First-principles data

rev-vdW-DF2 run on AlHF2* → AlHF* + F* on the Al-terminated NiAl(100) surface finished: Al-F distance in the transition state (breaking bond) = 3.35 Å, magnitude of the transition state's imaginary frequency (rigid slab) = 58 cm-1, net Bader charge on the adsorbate in the transition state = -1.61 e, zero-point correction to the forward barrier = -0.03 eV